DFT results

Hg3SSeTe (P3m1), +0.8% biaxial strain in the (0001) plane
functional: Stillinger-Weber (force field)
V/N: 29.0 Å3/atom